{"compound": "nantokite (CuCl)", "method": "rev-vdW-DF2", "bulk modulus [GPa]": 55, "observed": "bulk modulus 39.3 GPa (sphalerite)"}
{"compound": "Hf2TiVN4", "space_group": "P4mm", "system": "-3.6% uniaxial strain along [100], other dimensions held", "method": "revTPSS", "density of states within about 0.2 eV of the Fermi level [states/eV per atom]": 0.470}
{"compound": "Ca3Mg2", "space_group": "No. 127", "method": "SevenNet-l3i5 (machine-learned potential)", "remark": "doubtful: it relaxed to a cell whose proportions differ from the given one's by over 8%", "lowest optical phonon at the zone centre (negative if imaginary) [cm⁻¹]": 67.63}
{"compound": "Zn2GeSiN4", "space_group": "Pc", "system": "+1.5% biaxial strain in the (001) plane", "method": "DFT (PBEsol)", "volume [Å³ per atom]": 11.0}
{"compound": "Rb2SnF6", "space_group": "No. 164", "method": "HSE06 hybrid DFT", "calculated band gap [eV]": 7.51}
{"compound": "Ba3Ca2Bi3", "space_group": "No. 115", "method": "DFT (PBE)", "density of states within about 0.2 eV of the Fermi level [states/eV per atom]": 0.653}
{"compound": "NbWC", "space_group": "No. 156", "system": "-1% uniaxial strain along [11-20]", "method": "DFT (PBEsol)", "density of states within about 0.2 eV of the Fermi level [states/eV per atom]": 0.360, "mean Fermi velocity [10⁵ m/s]": 6.365, "energy relative to the unstrained cell [meV/atom]": 1.839, "uniaxial stress, positive in tension [GPa]": -4.334}
{"compound": "Hf3NbO8", "space_group": "No. 221", "system": "-1.5% biaxial strain in the (001) plane", "method": "PET-OMat-S (machine-learned potential)", "volume [Å³ per atom]": 10.6}